First-principles data

1. CaMgGe in P-62m, +1.6% uniaxial strain along [0001]: PET-OMat-S (machine-learned potential) volume 23.6 Å³ per atom
2. C2N4O4Te3 in C2/c: rVV10 volume 17.3 Å³ per atom